Q: What does PBE+D3(BJ) give for VSe₂ in Pa3̄?
A: The mean atomic volume is 19.4 Å^3/atom.

Task: estimate the r2SCAN result for PtAu in P6̄m2 (+1% uniaxial strain along [0001]).
Answer: density of states N(E) averaged over approximately EF ± 0.2 eV 0.457 states/eV per atom, Fermi-surface average of vF 8.135 10⁵ m/s, strain energy Es 0.980 meV/atom and axial stress under uniaxial loading (tensile positive) 1.668 GPa